Simulation summary

Compound, Symmetry, System, Method, Remark, Result
TaMoN, #129, "Hf_Mo, site fraction 1/8", mBEEF, doubtful: it includes the strain energy of another functional's geometry, substitution energy 0.4 eV
Zr3TiMo2N6, C2/m, "(110) surface, 8.9 Å film", HSE03, -, work function 2.5 eV
YIrGe, #62, "(010) face, slab thickness = 4.3 Å", DFT-r2SCAN, -, surface energy 1.5 J/m²
Ag2Co6CuIrAl6, #107, -, DFT-r2SCAN, -, net moment 0.6 μB per atom
Au2Cu, #189, "(10-10) face, slab thickness = 13.0 Å", DFT-HSE06, -, work function 4.8 eV
Co4Ni3Ag, P2/m, "neutral Ni vacancy (next to 8 Co and 4 Ni), 32-atom cell, from the pure elements", optPBE-vdW, doubtful: it includes the strain energy of another functional's geometry, defect formation energy 1.7 eV
Ga2AlN2As, P3m1, -, DFT-PBEsol, -, density of states within about 0.4 eV of the Fermi level 0.150 states/eV per atom
K4AuCuAs2, #12, -, DFT-r2SCAN, -, lattice constant a 7.636 Å; lattice constant b 9.982 Å; lattice constant c 5.964 Å; density 4.141 g/cm³; mean distance to the nearest neighbour 2.880 Å; β of the conventional cell 91.35 °